First-principles data

| Formula | Symmetry | Case | Theory | Remark | c [Å] |
|---|---|---|---|---|---|
| PdFeS2 | #187 | at 8 GPa | DFT-PBEsol | doubtful | 7.209 |
| americium monophosphide | #166 | - | DFT-PBEsol | not the ground state; doubtful | 9.693 |